crystal; symmetry; case; functional; result
CdCrF4; I4/mcm; -; LDA+U; highest spin moment of any atom 3.769 μB
GaSi2VO8; I-4m2; -; GGA-PBE; CBM effective mass 2.52 m0
Nb2S3Se; P3m1; -2% biaxial strain in the (0001) plane; PBE+D3(BJ); "lattice constant a 3.264 Å; c 12.15 Å; density 5.345 g/cm3; average nearest-neighbor distance 2.471 Å; smallest first-neighbour distance of niobium 2.436 Å; maximum distance from Nb to its first-shell neighbors 2.584 Å"
HfZrCl8; P2; -; HSE06@PBE; calculated E_gap 5.24 eV
Ru4GeSi; P-6m2; -; HSE; magnetization M 0.55 μ_B/atom
KBiO2; R-3m; at 5 GPa; WC; calculated E_gap 0.90 eV
RuRh; C2/m; +1.6% biaxial strain in the (100) plane; GGA-PBE; "average DOS within approximately ±0.2 eV of the Fermi level 1.238 states/eV per atom; average Fermi velocity 4.748 10⁵ m/s; energy difference ΔE with respect to the unstrained lattice 13.33 meV per atom; mean in-plane stress (negative in compression) 9.437 GPa"
AsSbSe2Te; -; ultrathin sheet; GLLB-SC; calculated minimum direct energy gap 1.418 eV